Calculated properties

## Cr$_2$CO (space group P-6m2), (11-20) slab, thickness t = 5.4 Å
PBE results
remark: doubtful
surface energy: 1.86 J/m²

## Sc$_2$TaNbO$_8$ (space group Immm), (0 0 1) slab, thickness t = 6.8 Å
PBEsol results
surface energy: 0.41 J/m²

## Ru$_3$Ir (space group Imm2), (1 0 0) slab, thickness t = 8.1 Å
PET-OMAD-S (machine-learned potential) results
surface energy: 3.64 J/m²

## Mn$_2$AuAl (space group Pmmm), (1 1 0) slab, thickness t = 4.5 Å
PET-OMat-S (machine-learned potential) results
surface energy: 1.22 J/m²

## HfTi2 (space group C2/m), (110) surface, 8.8 Å film
PBE results
surface energy: 1.81 J/m²

## B2 AlPd (space group Pm-3m), (110) surface, 10.8 Å film
PET-OMat-S (machine-learned potential) results
surface energy: 1.09 J/m²

## PtPdGeSi (space group P21/m), (010) surface, 7.2 Å film
PBEsol results
surface energy: 1.50 J/m²

## eta-TiNi$_3$, (0001) slab, thickness t = 14.4 Å
PBEsol results
surface energy: 2.41 J/m²

## aragonite-type strontium carbonate, (0 0 1) slab, thickness t = 12.8 Å
PBE results
surface energy: 0.56 J/m²

## RbLi2H3 (space group P-3m1), (11-20) surface, 8.3 Å film
MACE-MPA-0 (machine-learned potential) results
remark: doubtful: the cells may differ in a second way, such as a distortion that only some of them made, so their differences needn't come from the stated change
surface energy: -0.10 J/m²

## Ga$_2$NAs (space group P3m1), (11-20) slab, thickness t = 7.3 Å
PBE results
surface energy: 0.03 J/m²

## mercury(II) telluride (space group F-43m), (1 1 0) slab, thickness t = 11.5 Å
LDA results
remark: doubtful: it includes the strain energy of another functional's geometry
surface energy: 0.27 J/m²

## HgSnCO (space group R3m), (11-20) slab, thickness t = 7.2 Å
WC results
remark: doubtful: it includes the strain energy of another functional's geometry
surface energy: 1.38 J/m²

## BAlN$_2$ (space group Pmn2$_1$), (0 1 0) slab, thickness t = 15.1 Å
PBEsol results
surface energy: 5.66 J/m²

## tetragonal diiron arsenide (space group P4/nmm), (1 0 0) slab, thickness t = 7.3 Å
LDA results
remark: doubtful: it includes the strain energy of another functional's geometry
surface energy: 2.06 J/m²

## NiCuAl$_2$ (space group P4/mmm), (1 1 0) slab, thickness t = 6.2 Å
r2SCAN results
remark: doubtful: it includes the strain energy of another functional's geometry
surface energy: 1.52 J/m²